Simulation summary

DFT-r2SCAN run on IrCoRhAl4 (space group Amm2), under biaxial strain of +2% in the (001) plane, other dimensions fixed finished: mean distance to the nearest neighbour = 2.531 Å, shortest distance from Al to its first shell of neighbours = 2.522 Å, longest distance from Al to its first shell of neighbours = 3.121 Å
DFT-r2SCAN run on Zr5Tl (space group Cmmm), +2.4% biaxial strain in the (010) plane, other dimensions held finished: mean distance to the nearest neighbour = 3.214 Å, shortest distance from Zr to its first shell of neighbours = 3.214 Å, longest distance from Zr to its first shell of neighbours = 3.266 Å
DFT-r2SCAN run on Sn5S2Se2Te (space group C2/m), lattice parameters set to Ge5S2Se2Te values finished: mean distance to the nearest neighbour = 2.744 Å, mean distance from the Sn site to its 6 nearest neighbours = 2.841 Å
DFT-r2SCAN run on Hf3NbAl12 (space group Im-3m), lattice parameters set to Ti3NbAl12 values finished: mean distance to the nearest neighbour = 2.793 Å, mean distance from the Hf site to its 12 nearest neighbours = 2.802 Å
DFT-r2SCAN run on Sr2CuO2Cl2 (space group I4/mmm), lattice parameters set to Ca2CuO2Cl2 values finished: mean distance to the nearest neighbour = 2.362 Å, mean distance from the Sr site to its 4 nearest neighbours = 2.552 Å
DFT-PBEsol run on ZrNI, sheet finished: mean distance to the nearest neighbour = 2.514 Å, height between the outermost atoms = 5.867 Å, lattice constant a = 3.765 Å, mean distance from the Zr site to its 4 nearest neighbours = 2.117 Å
DFT-HSE06 run on 87R-SiC (space group R3m), +2.4% biaxial strain in the (0001) plane, other dimensions held finished: mean distance to the nearest neighbour = 1.897 Å, shortest distance from Si to its first shell of neighbours = 1.895 Å, longest distance from Si to its first shell of neighbours = 1.920 Å
DFT-r2SCAN run on Co5NiSe8 (space group F-43m), lattice parameters set to Co5NiS8 values finished: mean distance to the nearest neighbour = 2.156 Å, mean distance from the Se site to its 4 nearest neighbours = 2.223 Å
DFT-PBEsol run on Fe2Mn5Ni3 (space group C2/m), on the lattice of Fe2Pt5Ni3 (remark: doubtful) finished: mean distance to the nearest neighbour = 2.517 Å
DFT-r2SCAN run on Rb2LiCdF6 (space group Fm-3m), under biaxial strain of +1% in the (001) plane, other dimensions fixed finished: mean distance to the nearest neighbour = 2.257 Å, shortest distance from Rb to its first shell of neighbours = 2.983 Å, longest distance from Rb to its first shell of neighbours = 2.998 Å
r²SCAN+rVV10 run on PtTaF6 (space group C2/m), under biaxial strain of -3.6% in the (100) plane, other dimensions fixed finished: mean distance to the nearest neighbour = 1.937 Å, shortest distance from Pt to its first shell of neighbours = 2.122 Å, longest distance from Pt to its first shell of neighbours = 2.122 Å
DFT-r2SCAN run on W3Pt (space group Pm-3n), under biaxial strain of +2% in the (001) plane, other dimensions fixed finished: mean distance to the nearest neighbour = 2.605 Å, shortest distance from Pt to its first shell of neighbours = 2.816 Å, longest distance from Pt to its first shell of neighbours = 2.857 Å
DFT-PBEsol run on Lu3IrCo2 (space group P-3m1), lattice parameters set to Sc3IrCo2 values finished: mean distance to the nearest neighbour = 2.662 Å, mean distance from the Lu site to its first shell of neighbours = 2.839 Å
DFT-r2SCAN run on La4PdO7 (space group C2/m), -4.5% uniaxial strain along [100], other dimensions held finished: mean distance to the nearest neighbour = 2.212 Å, shortest distance from O to its first shell of neighbours = 1.989 Å, longest distance from O to its first shell of neighbours = 2.451 Å
DFT-PBEsol run on LaNbP2 (space group R-3m), lattice parameters set to LaHfP2 values finished: mean distance to the nearest neighbour = 2.697 Å, mean distance from the Nb site to its 6 nearest neighbours = 2.615 Å
DFT-r2SCAN run on Ir2Ga5 (space group C2/c), under uniaxial strain of -3% in the [010] direction, other dimensions fixed finished: mean distance to the nearest neighbour = 2.489 Å, shortest distance from Ga to its first shell of neighbours = 2.455 Å, longest distance from Ga to its first shell of neighbours = 3.038 Å
DFT-r2SCAN run on PtLi7 (space group Fm-3m), biaxial ε_∥ = +2%, (001) plane (remark: doubtful) finished: mean distance to the nearest neighbour = 2.777 Å, shortest distance from Li to its first shell of neighbours = 2.777 Å
DFT-r2SCAN run on CeIrAl4Ga2 (space group P4/mmm), shear strain of +6.75% between the [110] and [001] directions finished: mean distance to the nearest neighbour = 2.545 Å, shortest distance from Al to its first shell of neighbours = 2.492 Å, longest distance from Al to its first shell of neighbours = 3.080 Å
DFT-r2SCAN run on RhAsS (space group Pmn21), lattice parameters set to CoAsS values finished: mean distance to the nearest neighbour = 2.231 Å, mean distance from the Rh site to its 6 nearest neighbours = 2.314 Å
DFT-PBEsol run on Ru3CuPtNi7 (space group Pmmm), lattice parameters set to Fe3CuPtNi7 values finished: mean distance to the nearest neighbour = 2.464 Å, mean distance from the Ru site to its 12 nearest neighbours = 2.509 Å
DFT-r2SCAN run on CsCuBr2I (space group I4/mmm), lattice parameters set to CsAgBr2I values finished: mean distance to the nearest neighbour = 2.715 Å, mean distance from the Cu site to its 6 nearest neighbours = 2.789 Å
r²SCAN+D3(BJ) run on C10H6Cl2AuI4N2 (space group P-1), under biaxial strain of -3% in the (001) plane, other dimensions fixed finished: mean distance to the nearest neighbour = 1.465 Å, shortest distance from H to its first shell of neighbours = 1.079 Å, longest distance from H to its first shell of neighbours = 1.081 Å
DFT-r2SCAN run on LaCoSiP (space group P4/nmm), lattice parameters set to LaIrSiP values finished: mean distance to the nearest neighbour = 2.472 Å, mean distance from the Co site to its 4 nearest neighbours = 2.302 Å
DFT-PBEsol run on Cu2SnSb (space group Pmc21), on the lattice of Au2SnSb finished: mean distance to the nearest neighbour = 2.704 Å, mean distance from the Cu site to its 8 nearest neighbours = 2.829 Å